The (110) surface of AlSb [F-43m] (6.6 Å film) was studied in r2SCAN, where its γ_surf equals 0.69 J/m^2.
Within RPBE, the (110) surface of ScVAl2 [Pmmm] (6.9 Å film) (remark: doubtful: it includes the strain energy of another functional's geometry) is found to have a γ_surf of 1.26 J/m^2.
Within PBEsol, an orthorhombic ruthenium diboride(1 0 0) slab (7.1 Å film) is found to have a γ_surf of 2.94 J/m^2.
Within PET-OMat-S (machine-learned potential), the (110) surface of zinc-blende ScN [F-43m] (5.1 Å film) is found to have a γ_surf of 1.54 J/m^2.